DFT results

compound, case, theory, remark, result
a free-standing (110) film of 8 cation layers cut from monoclinic (P21/c) HfO2, with 1 × (O added as a peroxide) on each face per 38 Å² cell, r2SCAN+rVV10, not checked against measurements, "interlayer spacing between cation layers 1 and 2 (numbered from the surface, averaged over both faces) 1.231 angstrom; interlayer spacing between cation layers 2 and 3 (numbered from the surface, averaged over both faces) 2.252 angstrom; interlayer spacing between cation layers 3 and 4 (numbered from the surface, averaged over both faces) 1.441 angstrom; interlayer spacing between cation layers 4 and 5 (numbered from the surface, averaged over both faces) 2.153 angstrom"
free-standing (001) slab of polar orthorhombic (Pca21) ZrO2 with 6 cation layers, "polar axis c, in-plane lattice relaxed, with areas as cut, with 1 × (OH⁻ added on the positive face and H⁺ added on the negative face) per 27 Å² cell", r2SCAN+rVV10, not checked against measurements, "out-of-plane distance between metal-ion layers 1 and 2, numbered from the positively poled face 2.442 angstrom; out-of-plane distance between metal-ion layers 2 and 3, numbered from the positively poled face 2.535 angstrom; out-of-plane distance between metal-ion layers 3 and 4, numbered from the positively poled face 2.530 angstrom; out-of-plane distance between metal-ion layers 4 and 5, numbered from the positively poled face 2.560 angstrom; out-of-plane distance between metal-ion layers 5 and 6, numbered from the positively poled face 2.511 angstrom"